DFT (r2SCAN) gives Cu0.61Si0.39 metallic glass (remark: a learned potential made the glass) a density of 6.292 g/cm³, a mean coordination of 10.443, a mean bond length of 2.522 Å and a formation energy of 0.100 eV/atom.